DFT results

formula  system  theory  remark  result
H2O2 adsorbate on F-modified α-cristobalite SiO2(101) (F: 4.9 nm⁻²)  coverage 0.61 per nm², intact  HSE06-D3//r2SCAN+rVV10  not checked against measurements  E_ads (negative for stable adsorption) -0.31 eV
Al(N(CH3)2)2(EtCp) adsorbed on Al-terminated Ni2Al3(10-11)  -  rev-vdW-DF2  this method missed its lab check; an adsorbate's ring lies on the surface, and has nearly left its metal  adsorption energy (negative values indicate binding) -3.42 eV; formation energy ΔE_f with respect to solid aluminum and gaseous CH4, NH3 and H2 6.90 eV
adsorbed N2 on Al-terminated NiAl(100)  -  RPBE//rev-vdW-DF2  the same calculation in rev-vdW-DF2 missed its lab check  adsorption energy (negative values indicate binding) -0.14 eV; formation energy relative to NH3(g) and H2(g) 1.47 eV
Zr(NEtMe)4 adsorbed on hydroxylated β-Ga2O3(010), with 5.8 terminal OH and 5.8 bridging OH per nm²  coverage 0.49 per nm², intact  RPBE-D3//r2SCAN+rVV10  not checked against measurements; at best metastable, as a reacted form is lower in r2SCAN+rVV10  E_ads (negative for stable adsorption) -1.47 eV
SiH3Cl adsorbed on the CO-precovered (3.4 nm⁻²), Co/Si-terminated CoSi(100) surface  1.17 nm² cell  RPBE//rev-vdW-DF2  the same calculation in rev-vdW-DF2 missed its lab check on clean surfaces; it may split as it lands  adsorption energy (negative values indicate binding) -0.79 eV
adsorbed SiH4 on Ru(0001) with preadsorbed Cl at 5.9 atoms/nm²  1.02 nm² cell  rev-vdW-DF2  this method missed its lab check on clean surfaces; a pose with a barely broken bond is lower; an adsorbed state may be short-lived; only a state on top of the layer, and a chemisorbed one may have been missed; it may split as it lands  adsorption energy (negative values indicate binding) -0.21 eV
MgCp2 adsorbed on bare θ-TaN(0001), ending in Ta  coverage 1.12 per nm², intact  vdW-DF2  the same calculation in r2SCAN+rVV10 missed its lab check; partly dissociated, with a bond stretched by over 18%; the surface is metastable, as it has a lower form; at best metastable, as a reacted form is lower in r2SCAN+rVV10  E_ads (negative for stable adsorption) -1.92 eV
H2 on the (100) surface of rhodium  -  rev-vdW-DF2  this method missed its lab check; some starts fell apart, so it may be short-lived  adsorption energy (negative values indicate binding) -0.05 eV